1. LaCu₂Sn₂ [P4/nmm]: DFT-PBE (remark: doubtful: the k-mesh, or the interpolation on it, may be too coarse) density of states within about 0.2 eV of the Fermi energy 0.357 states/eV per atom
2. Pb2SrIrO6 [Fm-3m], at 12 GPa: r²SCAN+rVV10 density of states within about 0.2 eV of the Fermi energy 0.534 states/eV per atom
3. ordered Sn₀.₁₂₅Ge₀.₂₅Si₀.₆₂₅ [P3m1], biaxially strained by -1.6% in the (0001) plane: rev-vdW-DF2 density of states within about 0.2 eV of the Fermi energy 0.140 states/eV per atom
4. Sn₂TiNbO₆ [P4/mmm]: DFT (LDA) density of states within about 0.2 eV of the Fermi energy 0.269 states/eV per atom
5. VSnSe4, sheet, +2% uniaxial strain in its plane, at right angles to a shortest lattice vector, other dimensions held: DFT-PBEsol density of states within about 0.2 eV of the Fermi energy 0.462 states/eV per atom, energy difference ΔE with respect to the unstrained lattice 2.884 meV atom⁻¹, uniaxial stress as force per unit width (positive for tension) 1.296 N/m
6. In₂B₂PSb₃ [P3m1]: DFT-PBEsol density of states within about 0.2 eV of the Fermi energy 0.193 states/eV per atom
7. GaSbN₂ [P3m1], using the GaAlN₂ cell parameters: PBE+D3 density of states within about 0.2 eV of the Fermi energy 0.299 states/eV per atom, mean Fermi velocity ⟨vF⟩ 4.346 10⁵ m/s
8. Sr2TiNbO6 [P4/mmm], at 9 GPa: optB88-vdW density of states within about 0.2 eV of the Fermi energy 0.189 states/eV per atom
9. ReSSe, sheet, on the lattice of WSSe: DFT-r2SCAN density of states within about 0.2 eV of the Fermi energy 1.329 states/eV per atom
10. Hf₃NbN₄ [R3̄m], biaxially strained by -2% in the (0001) plane: WC (remark: doubtful) density of states within about 0.2 eV of the Fermi energy 0.353 states/eV per atom
11. WAl3 [I4/mmm]: DFT-PBE density of states within about 0.2 eV of the Fermi energy 0.663 states/eV per atom
12. tetragonal Pt₂Si: revPBE density of states within about 0.2 eV of the Fermi energy 0.258 states/eV per atom, mean Fermi velocity ⟨vF⟩ 10.43 10⁵ m/s